When VZrC2 (P4/mmm) is calculated with LDA, the formation energy per atom is -0.55 eV/atom.